DFT results

Within r²SCAN, a (100) slab of orthorhombic Sc2SbSe (space group Pnma) (outermost layer SbSe, subsurface Sc) is found to have a Δz of surface Sb (positive away from the slab center) of -0.01 angstrom and a Δz of surface Se (positive away from the slab center) of 0.07 angstrom.
Within r²SCAN, the (110) surface of L12 MnNi3 (space group Pm-3m) (ending in half a plane of Ni over MnNi) is found to have a Δz of surface Ni (positive away from the slab center) of -0.14 angstrom.
Within r²SCAN, the (103) surface of HoMn2Ge2 (space group I4/mmm) (ending in Mn over Ge) is found to have a Δz of surface Mn (positive away from the slab center) of -0.14 angstrom.
A (101) slab of cuprostibite (Cu2Sb) (outermost layer Sb, subsurface Cu) was studied in r²SCAN, where its Δz of surface Sb (positive away from the slab center) equals -0.14 angstrom.
The (10-1) surface of Ba2MgO3 (space group C2/c) (ending in BaMg over BaO2) was studied in r²SCAN, where its Δz of surface Ba (positive away from the slab center) equals -0.36 angstrom and its Δz of surface Mg (positive away from the slab center) equals -0.32 angstrom.
The (010) surface of SiSeS (space group Ima2) (ending in Se over S) was studied in r2SCAN+rVV10, where its Δz of surface Se (positive away from the slab center) equals 0.00 angstrom.
Within r2SCAN+U, a (010) slab of orthorhombic K2FeSO4F3 (space group Pbcn) (outermost layer 2 O, subsurface S, 2 O, 2 K, F and 2 F) is found to have a Δz of surface O (positive away from the slab center) of -0.04 angstrom.
Within r²SCAN, a (110) slab of fluorite-type Al2Pt (space group Fm-3m) (outermost layer half a layer of Al2Pt, subsurface Al2Pt) is found to have a Δz of surface Pt (positive away from the slab center) of -0.03 angstrom and a Δz of surface Al (positive away from the slab center) of -0.15 angstrom.
A (100) slab of cubic WTi (space group Fd-3m) (outermost layer WTi, subsurface WTi) was studied in r²SCAN, where its Δz of surface Ti (positive away from the slab center) equals -0.06 angstrom and its Δz of surface W (positive away from the slab center) equals -0.30 angstrom.
A (100) slab of L21 GaTiCo2 (outermost layer half a layer of Co, subsurface TiGa) was studied in r²SCAN, where its Δz of surface Co (positive away from the slab center) equals -0.14 angstrom.
A (101) slab of tetragonal LiSi2B (space group P42/nmc) (outermost layer Li, subsurface 2 Si) was studied in r²SCAN, where its Δz of surface Li (positive away from the slab center) equals 0.04 angstrom.
A (001) slab of monoclinic Mo2V5 (space group C2/m) (outermost layer half a layer of V, subsurface V, Mo, V, V and Mo) was studied in r²SCAN, where its Δz of surface V (positive away from the slab center) equals -0.37 angstrom.
A (100) slab of orthorhombic Al5Ru6Mo (space group Immm) (outermost layer Al5Ru6Mo, subsurface Al5Ru6Mo) was studied in r²SCAN, where its Δz of surface Mo (positive away from the slab center) equals -0.04 angstrom and its Δz of surface Ru (positive away from the slab center) equals -0.04 angstrom.
A (11-21) slab of hexagonal Al2W (space group P6422) (outermost layer Al2W, subsurface Al2W and Al2W) was studied in r²SCAN, where its Δz of surface W (positive away from the slab center) equals -0.36 angstrom.
Within r²SCAN, a (10-1) slab of monoclinic Ca3Si2As4 (space group P21/c) (outermost layer Si, subsurface SiAs) is found to have a Δz of surface Si (positive away from the slab center) of -0.92 angstrom.
A (100) slab of monoclinic GdNO5H2 (space group P21) (outermost layer 2 O, subsurface H) was studied in r2SCAN+rVV10, where its Δz of surface O (positive away from the slab center) equals 0.10 angstrom.